Calculated properties

Q: What does RPBE//rev-vdW-DF2 give for HCHO* dissociation to HCO* + H* on CO/Ir(111) with 7.8 CO species/nm² (surface cell area 1.03 nm²) (remark: the layer rearranges into a higher form than its reference, and a lower one may exist; the saddle is mainly another motion than the bond's breaking; the clean surface's value is doubtful)?
A: The TS energy shift, covered minus clean surface, gas-referenced is 0.78 eV.